First-principles data

Sc2GaN3 (Immm), -1.2% biaxial strain in the (001) plane by SG4 -> elastic strain energy 4.792 meV atom⁻¹, mean in-plane stress (negative in compression) -5.865 GPa
BaCa2SeO6 (R-3, No. 148), +1% (0001) biaxial strain by r²SCAN -> elastic strain energy 2.112 meV atom⁻¹, mean in-plane stress (negative in compression) 2.339 GPa
Ti3Cu4 (I4/mmm, No. 139), +2% (001) biaxial strain by PET-OMat-S (machine-learned potential) -> elastic strain energy 7.105 meV atom⁻¹, mean in-plane stress (negative in compression) 3.987 GPa
α-CaF2, under +1.12% shear between [110] and [001] by vdW-DF3-opt1 -> elastic strain energy 0.177 meV atom⁻¹, shear stress σs 0.384 GPa
Rb2CsKAg4S4 (C2/m, No. 12), +1% (100) biaxial strain by CHGNet 0.3.0 (machine-learned potential) -> elastic strain energy 1.103 meV atom⁻¹, mean in-plane stress (negative in compression) 0.604 GPa
InGaAl4P2As4 (Cm, No. 8), +2% (100) biaxial strain by GGA-PBEsol -> elastic strain energy 8.698 meV atom⁻¹, mean in-plane stress (negative in compression) 2.980 GPa
FePtNi (I4mm, No. 107), (110)-plane biaxial strain: +2.4%, cell clamped out of plane by PET-OMat-S (machine-learned potential) -> elastic strain energy 18.05 meV atom⁻¹, mean in-plane stress (negative in compression) 8.844 GPa
BaSnF6 (Fm-3m, No. 225), (001)-plane biaxial strain: +1.6%, cell clamped out of plane by GGA-PBEsol -> elastic strain energy 4.156 meV atom⁻¹, mean in-plane stress (negative in compression) 1.672 GPa
ZrTiTa2Mo6 (Amm2, No. 38), -0.5% (001) biaxial strain by EAM (force field) -> elastic strain energy 0.984 meV atom⁻¹, mean in-plane stress (negative in compression) -1.904 GPa
CsAgSnCl6 (P312, No. 149), under +2.25% shear between [11-20] and [1-100] by LDA -> elastic strain energy 0.165 meV atom⁻¹, shear stress σs 0.076 GPa
Cu2HgTiSSe3 (Cm, No. 8), under +4.5% shear between [001] and [010] by SevenNet-l3i5+D3(BJ) (machine-learned potential) -> elastic strain energy 1.630 meV atom⁻¹, shear stress σs 0.517 GPa
Cs2AgAs (Cmcm, No. 63), +1.5% (001) biaxial strain by r2SCAN+D4 -> elastic strain energy 1.700 meV atom⁻¹, mean in-plane stress (negative in compression) 0.484 GPa
MoN2 (P63/mmc, No. 194), -1.2% strain applied along the [11-20] axis by PET-OMAD-S (machine-learned potential) -> elastic strain energy 1.688 meV atom⁻¹, uniaxial stress (tension positive) -4.858 GPa
LiHg2BSe4 (I-4, No. 82), +1.5% (001) biaxial strain by PET-MAD-S 1.6 (machine-learned potential) -> elastic strain energy 2.240 meV atom⁻¹, mean in-plane stress (negative in compression) 1.027 GPa
NbAu5 (Cmmm), -1.6% uniaxial strain along [001] by MACE-MPA-0 (machine-learned potential) (remark: doubtful: it relaxed to a cell whose proportions differ from the given one's by over 8%) -> elastic strain energy 0.827 meV atom⁻¹, uniaxial stress (tension positive) -0.890 GPa
Mg2ZnO3 (I4/mmm, No. 139), -0.8% strain applied along the [001] axis by AM05 -> elastic strain energy 0.366 meV atom⁻¹, uniaxial stress (tension positive) -1.922 GPa